Simulation summary

Q: What does r2SCAN meta-GGA give for the Mössbauer hyperfine parameters of 99Ru in Zr₃RuRh₂ in P4/mmm?
A: The δ_IS (Ru, rel. to Ru metal) is -0.03 mm/s, the Ru quadrupole coupling constant is 0.10 mm/s, the EFG V_zz (Ru) is 1.29 ×10²¹ V/m² and the Ru quadrupolar asymmetry parameter η_Q is 0.00.

Q: What does r2SCAN meta-GGA give for Pt₃CuAs₈ in R3̄?
A: The interband ε_2 at 3 eV is 22 and the interband ε_2 at 5 eV is 9.7.

Q: What does r2SCAN meta-GGA give for Zn7Ga in Fm-3m?
A: The nearest-neighbour bond length d(Zn–Ga) is 2.75 Å and the first-neighbor distance r(Zn–Zn) is 2.75 Å.

Q: What does r2SCAN meta-GGA give for Ca₂NiPd₂ in Immm?
A: The density of states at the Fermi level is 0.37 per eV per atom.

Q: What does r2SCAN meta-GGA give for BaFeSn3 in I4mm?
A: The EFG V_zz (Ba) is 1.69 ×10²¹ V/m², the Ba quadrupolar asymmetry parameter η_Q is 0.00, the magnitude of C_Q(Ba) is 9.64 MHz, the highest nuclear quadrupole resonance frequency of barium is 4.82 MHz, the EFG V_zz (Fe) is -2.76 ×10²¹ V/m² and the Fe quadrupolar asymmetry parameter η_Q is 0.00.

Q: What does r2SCAN meta-GGA give for La4RuPd2 in C2/m?
A: The bulk resistivity times mean free path along the axis where the product is largest is 24.3 ×10⁻¹⁶ Ω m².

Task: estimate the r²SCAN+U result for Rb2CoV2O7 in P-421m.
Answer: magnetic moment 0.2 μ_B/atom

Q: What does r2SCAN meta-GGA give for V6InGe in Pm-3?
A: The magnetic moment is 0.0 μ_B/atom.